## (112̄0) Rb₂LiFeF₆ surface (space group P3̄m1), 9.1 Å thick film
PBE results
CBM depth below vacuum: 4.9 eV

## NbRu2Al (space group P4/mmm)
LDA results
cell parameter a: 3.062 Å
unit-cell edge length c: 6.024 Å

## (112̄0) θ-TaN surface (space group P6̄m2), 10.2 Å thick film
PBE results
electron work function: 4.4 eV
expt.: TaN (phase not stated): work function = 4.3 eV (film, approximate, gate metal)

## ThPdSn (space group F-43m), (110) surface, 9.5 Å film
PBEsol results
remark: doubtful: the gap is so narrow that the bands may be crossed or inverted
calculated Eg: 0.1 eV